Calculated properties

Within DFT (LDA), beta-trisilicon tetranitride (+1.12% shear strain between [0001] and [1-100]) is found to have a ΔE vs. the undeformed cell of 0.392 meV atom⁻¹ and a shear stress component of 1.091 GPa. tetragonal SnZn2SiAs4 in No. 121 (+1.6% biaxial strain in the (001) plane, other dimensions held) was studied in PET-OMAD-S (machine-learned potential), where its ΔE vs. the undeformed cell equals 5.130 meV atom⁻¹ and its direction-averaged in-plane stress σ_ip (positive for tension) equals 2.136 GPa.